HSE06 gives InAl3SbAs3 (#156) (-3% biaxial strain in the (10-10) plane) a calculated E_g of 0.95 eV. LDA predicts that MoPd2Zn (#139) has a calculated E_g of 0.00 eV.